Simulation summary

According to DFT-r2SCAN, LuPtBi (space group P-43m) (remark: doubtful: it includes the strain energy of another functional's geometry) has a ΔE vs. F-43m order of 261.8 meV/atom.